* H2FeSO5 (C2/c, No. 15): r²SCAN max. atomic spin moment m_s 3.670 μ_B
* WMo(001) surface (Pmmm, No. 47), 15.6 Å film: EAM (force field) surface energy γ 2.41 J m-2
* HfZrO4(001) surface (P2_1, No. 4), 10.4 Å film: HSE06@PBE calculated energy band gap 4.48 eV
* calcite LuBO3 (R-3c, No. 167), substitutional Zn impurity at the B site, 16.7% Zn: PBEsol calculated largest gap near E_F 4.410 eV, calculated energy gap between occupied and unoccupied states 0.000 eV
* CoCuSn2 (P-3m1, No. 164), neutral Co vacancy, 36-atom cell, from the pure elements: PET-OMat-S (machine-learned potential) E_form 0.31 eV
* rock-salt ZrN(001) surface, 6.8 Å film: BLYP (remark: doubtful: it includes the strain energy of another functional's geometry) surface energy γ 1.03 J m-2
* SnSi2Ge3 (Imm2), (010) surface, 12.1 Å film, hydrogen-capped: SevenNet-l3i5 (machine-learned potential) E_surf with the bulk solid and H2 molecules as reference states 0.299 J m-2
* Ga3Al5As4Sb4 (P3m1, No. 156), substitutional Be impurity at the Al site (site 4 of 5), 20% Be: PBE0 (remark: doubtful) net magnetic moment of the simulation cell (spin only) 0.500 μ_B, max. atomic spin moment m_s 0.128 μ_B
* SrSnMoO6 (P312): HSE06@PBE calculated minimum direct energy gap 3.942 eV
* In2SeS (Pm, No. 6), sheet, 2 layers: r2SCAN+D3(BJ) electron effective mass m* 0.20 m_0
* LaCuOS(11-20) surface (P-6m2, No. 187), 4.0 Å film: HSE06 calculated energy band gap 3.24 eV [measured: bulk LaCuOS (ZrCuSiAs type, P4/nmm): band gap 3.1 eV (direct)]
* LuAlO3(11-20) surface (R3c, No. 161), 7.9 Å film: PBE electron affinity χ 2.59 eV